First-principles data

monoclinic Al7Ga4Cu3O18 [C2/m, monoclinic] was studied in DFT-r2SCAN (remark: or more), where its maximum eigenvalue of the hole effective-mass tensor equals 50 m0.
Within DFT (LDA), LaRuSi3 [I4mm] is found to have an average volume per atom of 17 A^3/atom.
Within DFT-r2SCAN, hexagonal In3AgZr5 [P6_3/mcm, hexagonal] is found to have a computed energy band gap of 0.0 eV.
Within r2SCAN+rVV10, Cs12Ag5BiCuV5Te24 [P1] is found to have a modulus of elasticity in shear of 5 GPa and a modulus of elasticity in tension of 13 GPa.
Within r2SCAN+rVV10, the (01-15) surface of rhombohedral Ba3Ge2H2O6 [R-3m, rhombohedral] (remark: the crystal distorts in a learned potential) is found to have an E_vac − E_VBM (semilocal DFT) of 5.64 eV and an E_vac − E_CBM (semilocal DFT) of 1.02 eV.
Within DFT-r2SCAN, the (10-11) surface of hexagonal WTaN2 [P-6m2, hexagonal] is found to have a surface energy per unit area of 2.1 J/m^2.
Within DFT-r2SCAN, rhombohedral TaInZn2O6 [R3, rhombohedral] is found to have a self-trapping energy for holes of 0.50 eV and a depth of the hole polaron level of 1.63 eV.
Cd5Zn7Se8S4 [P1] was studied in DFT-r2SCAN, where its net magnetization equals 0.0 Bohr magnetons per atom.